First-principles data

the aqueous [Ce(C2H4NO2)2(OH)(H2O)3] complex (dodecahedral, doublet, ligand bound by 2 amine N and 2 carboxyl O; ligand, in any protonation state: glycinate) was studied in B3LYP-D4/C-PCM with no outer waters, where its d_min(Ce–O_carboxyl) equals 2.451 angstrom, its maximum Ce–O(carboxyl) bond distance equals 2.485 angstrom, its shortest Ce–N(amine) bond length equals 2.670 angstrom, its d_max(Ce–N_amine) equals 2.691 angstrom, its Ce–O(hydroxide) bond distance equals 2.321 angstrom and its r_min(Ce–O_water) equals 2.628 angstrom.